Compound & Theory & ΔE (vs. Pmn21 phase) [meV/atom] \\
\hline
chalcopyrite silver gallium sulfide & PET-OMAD-S (machine-learned potential) & -93.40 \\